DFT results

formula	symmetry	method	formation energy from the elements [eV atom⁻¹]
monoclinic Nd2CuTe4	P21	r²SCAN	-1.25